Computed values

## Pca2₁ HfO₂ with Zr on 25% of cation sites, the dopants filling neighbouring cation planes one after another along a, stress-free, Hf24Zr8O64 cell, uniform polarization reversal with the polar and spacer layers swapping roles
r2SCAN+rVV10 results
remark: another path to the same state is lower
volume per cation site at the transition state: 35.47 Å^3
theoretical VBM–CBM gap (at the transition state): 5.2 eV

## P42/nmc-phase ZrO₂ (tetragonal), clamped to the polar phase's (001) plane at -1% biaxial strain, in its own lowest orientation
r2SCAN+rVV10 results
crystal volume per cation-sublattice site: 33.33 Å^3
mean biaxial stress (tension positive): -3.0 GPa

## layered hexagonal (held flat) Al0.75Sc0.25N with Mg on 4.17% of the cation sites and O on 4.17% of the anion sites, stress-free, one quasi-random Al34Sc12Mg2N46O2 cell
r2SCAN+rVV10 results
crystal volume per cation-sublattice site: 21.33 Å^3
c/a axial ratio: 1.256

## polar orthorhombic (Pca21) ZrO2 with Co on 3.12% of the cation sites and compensating vacancies on 1.56% of the O sites, stress-free, one quasi-random Zr31CoO63 cell, lowest unconstrained path found for polarization reversal in 32 formula units
r2SCAN+rVV10 results
volume per cation site at the transition state: 33.83 Å^3
theoretical VBM–CBM gap (at the transition state): 2.3 eV

## planar-constrained hexagonal h-Ga₀.₇₅Sc₀.₂₅N with 2.08% of the cations replaced by Y, stress-free, one quasi-random Ga35Sc12YN48 cell
r2SCAN+rVV10 results
crystal volume per cation-sublattice site: 23.30 Å^3
c/a axial ratio: 1.333

## O-deficient orthorhombic Pca2_1 Hf₀.₅Zr₀.₅O₂ with uncompensated vacancies on 1.56% of the O sites, (001) film at 0% biaxial strain, one quasi-random Hf16Zr16O63 cell
r2SCAN+rVV10 results
crystal volume per cation-sublattice site: 33.43 Å^3
mean polar displacement of the anions from their fluorite sites: 0.296 Å
mean biaxial stress (tension positive): 0.0 GPa

## zinc blende AlN with Y on 50% of the cation sites, stress-free, one quasi-random Al24Y24N48 cell
r2SCAN+rVV10 results
crystal volume per cation-sublattice site: 27.54 Å^3

## polar orthorhombic ZrO₂ (space group Pca2_1) with compensating V_O on 3.12% of O sites and Y on 12.5% of cation sites, the dopants filling adjacent cation planes normal to the b axis in turn, stress-free, Zr28Y4O62 cell
r2SCAN+rVV10 results
remark: the polar phase is strongly distorted
crystal volume per cation-sublattice site: 34.46 Å^3
mean polar displacement of the anions from their fluorite sites: 0.222 Å